Simulation summary

ZrCu3Cs2F12 (space group R-3m, rhombohedral) by r2SCAN+U => electrons per atom (filled shells, F 2p) 5.7, band centre from the valence band top (filled shells, F 2p) -2.84 eV
Ga4ZnAg (space group P2/c, monoclinic) by r2SCAN meta-GGA => electrons per atom (filled shells, Ga 4p) 2.2, band centre from the Fermi level (filled shells, Ga 4p) -4.03 eV